First-principles data

When Co in an interstitial position (Co<sub>i</sub>) in B20 RuSi is calculated with the study of a defect (r2SCAN, against HSE06's band edges), the defect formation energy for a midgap Fermi level, minimized over the allowed atomic chemical potentials is 3.26 eV and the formation energy of the interstitial with the Fermi level at midgap, referenced to the pure element is 3.26 eV.
When Mo incorporated on the Ta sublattice (Mo<sub>Ta</sub>) in monoclinic Li<sub>5</sub>O<sub>5</sub>Ta (No. 12) is calculated with the study of a defect (r2SCAN, against HSE06's band edges), the defect formation energy for a midgap Fermi level, minimized over the allowed atomic chemical potentials is -0.21 eV.